Simulation summary

compound; case; theory; remark; result
H-terminated Si(100)-(2×1) (one H per dimer atom); etch step (*Si)2(*SiH)Si• + Cl2(g) → (*Si)2(*SiH)SiCl + Cl(g) (the dangling bond taking Cl from Cl2), cell area 1.18 nm²; r2SCAN+rVV10; "not checked against measurements; other bonds change too"; energy required to desorb the volatile reaction product 1.89 eV
uncovered GaSb (110) crystal face; "etch step *Ga + *SbH2 + HBr(g) → *Ga-Br + SbH3(g) (HBr turning SbH2 into SbH3; once the site has reacted with 2 HBr), cell area 1.58 nm²"; RPBE//r2SCAN+rVV10; "not checked against measurements; a better way to the gas may need less"; energy required to desorb the volatile reaction product -0.30 eV
amorphous SiO2 with 2.1 OSiMe3 and 2.1 OH per nm²; etch step (*O)3Si(OH) + HF(g) + HF(g) → (*O)2SiF(OH) + *OH + HF(g) (HF breaking the Si-O back bond, with a second HF as the proton's relay), at the Si that starts bonded to O at 1.60, O at 1.61, O at 1.62 and O at 1.65 Å, whose 1.60 Å bond breaks, 1.45 nm² cell; HSE06-D3(BJ)//r2SCAN+rVV10 with a CCSD(T) cluster correction; "not checked against measurements; a better way to the gas may need less; one patch of a glass that a learned potential made; one site of one small amorphous model"; energy required to desorb the volatile reaction product 0.36 eV
Ge(001)-(2×1)-Cl surface; "reaction P(SiH3)3(g) + Cl* → P(SiH3)2* + SiH3Cl(g) (exchange with a surface group; the two bonds swap partners) at a surface Ge atom, 2.56 nm² supercell"; ωB97M-V//r2SCAN+rVV10; "not checked against measurements; includes a rearrangement after desorption"; energy cost of desorbing the gaseous product from the surface 0.02 eV
β-Si3N4(0001) with 6.0 NH2 and 6.0 NH per nm²; "reaction Si-N-H* + Ti(NMe2)4 → Si-N-Ti(NMe2)3* + HNMe2 (next cycle's ligand exchange; following N-H* + SiCl4 → N-SiCl3* + HCl and then N-SiCl3* + NH3 → N-SiCl2(NH2)* + HCl and then N-SiCl2(NH2)* + NH3 → N-SiCl(NH2)2* + HCl and then N-SiCl(NH2)2* + NH3 → N-Si(NH2)3* + HCl; the grafted Si is bonded to one NH of the surface), 1.50 nm² cell"; RPBE//r2SCAN+rVV10; "not checked against measurements; includes a rearrangement after desorption"; ΔE for desorption of the volatile product -0.96 eV
4H-SiC(0001) with every top Si atom capped by one OH; reaction O-H* + SiH3(NiPr2) → O-SiH3* + HNiPr2 (first ligand exchange), 0.98 nm² supercell; RPBE//r2SCAN+rVV10; "not checked against measurements; includes a rearrangement after desorption; on the hexagonally stacked one of this polytype's two terraces; the by-product is still bonded"; energy cost of desorbing the gaseous product from the surface -1.72 eV
RuAl(110) with 9.0 fluorine atoms per square nanometre on the terrace; etch step *RuF3 + *F → RuF4(g) (the Ru is an adatom, and takes F from the terrace), 1.00 nm² supercell; RPBE//r2SCAN+rVV10; "not checked against measurements; includes a rearrangement of the surface; its electronic state is in doubt; other bonds change too; r2SCAN+rVV10's magnetism here may be an artefact; the open-shell product is less sure"; desorption energy of the gaseous reaction product 2.22 eV
hydroxylated (110) face of rutile SnO₂ with 4.7 terminal OH and 4.7 bridging OH per nm²; "reaction O-Ga(NMe2)2* + H2O → O-Ga(NMe2)(OH)* + HNMe2 (co-reactant's ligand exchange; following O-H* + Ga(NMe2)3 → O-Ga(NMe2)2* + HNMe2; the grafted Ga is bonded to one O and one OH of the surface), 1.29 nm² supercell"; rev-vdW-DF2//r2SCAN+rVV10; "not checked against measurements; sensitive to the slab's thickness; the reference surface relaxed to a lower form; the starting surface has a lower form; the surface rearranged as it relaxed"; energy cost of desorbing the gaseous product from the surface 1.81 eV
hydroxylated α-Al2O3(0001), with 15.3 bridging OH per nm²; reaction O-H* + TiCp(NMe2)3 → O-Ti(C5H5)(NMe2)2* + HNMe2 (first ligand exchange), 1.37 nm² cell; rev-vdW-DF2//r2SCAN+rVV10; "not checked against measurements; includes a rearrangement after desorption; other bonds change too"; ΔE for desorption of the volatile product -0.51 eV
unmodified (001) face of monoclinic-phase WO₃; "etch step *OH + *OH → *O + H2O(g) (H2O forming from OH and a neighbouring OH; once the site has reacted with 2 HF), 1.08 nm² supercell"; ωB97M-V//r2SCAN+rVV10; "not checked against measurements; a better way to the gas may need less"; desorption energy of the gaseous reaction product 2.25 eV
Ti(0001) with 3.4 I/nm² on the terrace; etch step *TiI2 + *I → TiI3(g) (the Ti is an adatom, and takes I from the terrace), 1.19 nm² supercell; r2SCAN+rVV10; "not checked against measurements; r2SCAN+rVV10's magnetism here may be an artefact; the open-shell product is less sure; the product is barely a minimum"; desorption energy of the gaseous reaction product 5.24 eV
otherwise bare InAs(110); "reaction C2H5* → H* + C2H4(g) (β-hydride elimination; the group's β H atom goes to a surface As atom that is three or more bonds from its site) at two bonded surface atoms (In-C2H5 and bare As), 1.57 nm² supercell"; r2SCAN+rVV10; not checked against measurements; energy cost of desorbing the gaseous product from the surface 0.53 eV
ZrN(100) at zero adsorbate coverage; "etch step *NH2 + *NH → *N + NH3(g) (NH3 forming from NH2 and a neighbouring NH; once the site has reacted with 3 HF), 1.36 nm² supercell"; r2SCAN+rVV10; "not checked against measurements; a better way to the gas may need less; its electronic state is in doubt"; desorption energy of the gaseous reaction product 1.60 eV
zinc-blende ZnS(110) with one H₂S per top Zn, two thirds intact and one third split into SH and H; etch step *Zn + *SH + HCl(g) → *Zn-Cl + H2S(g) (HCl turning SH into H2S), 1.22 nm² supercell; r2SCAN+rVV10; "not checked against measurements; includes a rearrangement after desorption; the product is barely a minimum; the reference surface relaxed to a lower form"; desorption energy of the gaseous reaction product -0.43 eV
bare cubic TaN(100), distorted; "etch step *NH2 + *NH → *N + NH3(g) (NH3 forming from NH2 and a neighbouring NH; once the site has reacted with 3 HCl), 1.54 nm² cell"; RPBE//r2SCAN+rVV10; "not checked against measurements; a better way to the gas may need less; its electronic state is in doubt; other bonds change too; the ideal slab's distortion is peculiar to this cell; the reference surface relaxed to a lower form"; desorption energy of the gaseous reaction product 1.23 eV
uncovered In₀.₅Ga₀.₅As (110) crystal face; "etch step *AsH2 + *AsH → *As + AsH3(g) (AsH3 forming from AsH2 and a neighbouring AsH; once the site has reacted with 3 HBr), cell area 1.46 nm²"; HSE06-D3(BJ)//r2SCAN+rVV10; "not checked against measurements; a better way to the gas may need less; the alloy is an ordered stand-in; the product's form varies between like surfaces"; energy required to desorb the volatile reaction product 1.12 eV
bare rutile-phase TiO₂(110) slab; "etch step *Ti + *OH + HF(g) → *Ti-F + H2O(g) (HF turning OH into H2O; once the site has reacted with 1 HF), 1.15 nm² supercell"; HSE06-D3(BJ)//r2SCAN+rVV10; "not checked against measurements; a better way to the gas may need less; sensitive to the slab's thickness"; desorption energy of the gaseous reaction product 1.64 eV
amorphous AlOF (a-AlOF); ligand transfer F* + SOCl2 → Cl* + SOFCl, which hands Cl to a top Al atom (originally bonded to 4 F and 2 O), 1.39 nm² supercell; rev-vdW-DF2//r2SCAN+rVV10; "not checked against measurements; includes a rearrangement after desorption; one site of one small amorphous model; the starting site has a lower form"; desorption energy of the gaseous reaction product -0.22 eV